Simulation summary

Formula	Symmetry	System	Theory	Remark	Result	expt.
In3GaPAs3	R3m	neutral As-on-P antisite, 32-atom cell, from the pure elements	DFT-r2SCAN	doubtful: it includes the strain energy of another functional's geometry	defect formation energy -0.26 eV	-
(100)-oriented ordered Si1.5Ge0.5C surface	I-4m2	d_slab = 6.5 Å	DFT-PBE	-	work function 4.66 eV	-
SiGe	Pmma	(100) surface, 3.9 Å film, hydrogen-capped	DFT-PBEsol	-	distance between the film's outermost nuclei other than H 1.933 Å; shortest distance between two atoms other than H 2.338 Å	-
LaRu2P2	I4/mmm	Sb-on-P substitution (Sb(P)), sublattice concentration 1/10	DFT-r2SCAN	-	lattice constant a 4.062 Å; lattice constant c 11.01 Å; mean distance from the doped site to its 4 nearest neighbours 2.600 Å; change in volume per atom 2.319 %	-
HfO2	Pca21	(100) surface, 5.2 Å film	HSE06@PBE	-	electron affinity 2.74 eV	HfO2 (phase not stated): electron affinity = 2.5 eV
Hf2Ta2NbCN4	Cm	-	DFT-PBE	-	energy of formation -1.33 eV/atom	-
InAlN2	P3m1	neutral N vacancy (next to 3 Al and 1 In), 36-atom cell	DFT-PBE	doubtful	net spin moment of the cell 0.481 μB; largest spin moment on one atom 0.053 μB	-
InGa4AlAs6	P3m1	neutral As self-interstitial (As(i)), 36 atoms per supercell	DFT-PBEsol	-	largest shift of a host atom 1.457 Å	-
KY2AgO4	C2/m	(010) surface, 6.8 Å film	DFT-PBEsol	-	electron affinity 1.47 eV	-
MgZn2Te3	P3m1	(11-20) surface, 8.9 Å film	DFT-PBE	-	electron affinity 3.48 eV	-
W2Mo	Fmmm	-	PW91	-	density of states within about 0.2 eV of the Fermi level 0.533 states/eV per atom; mean Fermi velocity 7.197 10⁵ m/s	-
(11-20)-oriented In2GaAs3 surface	P3m1	d_slab = 8.5 Å	DFT (LDA)	-	surface energy 0.62 J/m2	-